Computed values

monoclinic MoTiAs4 (space group Cm) / DFT (PBE) / net spin moment: 0.00 Bohr magnetons per atom
Ni2MnO4 (space group Cmmm) / r2SCAN+U / net spin moment: 0.43 Bohr magnetons per atom
Ca2YF7 (space group C2/c) / r2SCAN meta-GGA / net spin moment: 0.00 Bohr magnetons per atom
monoclinic K2SnBr6 (potassium hexabromostannate) (space group P21) / DFT (PBEsol) / net spin moment: 0.00 Bohr magnetons per atom
orthorhombic Fe3MnB2 (space group Fmm2) / r2SCAN meta-GGA / net spin moment: 1.61 Bohr magnetons per atom
hexagonal GaIn4Ni3Ba (space group P6/mmm) / r2SCAN meta-GGA / net spin moment: 0.00 Bohr magnetons per atom
RbGd2F7 (space group P4/mbm) / DFT (PBE) / net spin moment: 0.00 Bohr magnetons per atom
trigonal Mo2MgBaO8 (space group P-3m1) / HSE06 hybrid DFT / net spin moment: 0.00 Bohr magnetons per atom
tetragonal SeI2 (selenium diiodide) (space group P42/mnm) / optB86b-vdW / net spin moment: 0.00 Bohr magnetons per atom
PbFCl-type strontium fluorochloride / r2SCAN0 / net spin moment: 0.00 Bohr magnetons per atom
LiPtSi (space group P4/nmm) / DFT (PBE) / net spin moment: 0.00 Bohr magnetons per atom
monoclinic Ru2VSi2 (space group C2/m) / DFT (PBE) / net spin moment: 0.00 Bohr magnetons per atom
monoclinic WTi2Li2OF14 (space group Cc) / r2SCAN+rVV10 / net spin moment: 0.00 Bohr magnetons per atom
monoclinic NbSiBr6Cl2 (space group C2/m) / r2SCAN+rVV10 / net spin moment: 0.00 Bohr magnetons per atom
tetragonal AlCa5Si2 (space group I4/mcm) / r2SCAN meta-GGA / net spin moment: 0.00 Bohr magnetons per atom
Si(BO3)Cl (space group P-3) / r2SCAN+rVV10 / net spin moment: 0.00 Bohr magnetons per atom